When monoclinic YSc3S6 (space group P2_1/m, monoclinic) is calculated with DFT-r2SCAN, the E(VB) − E(VB−1) is 0.36 eV.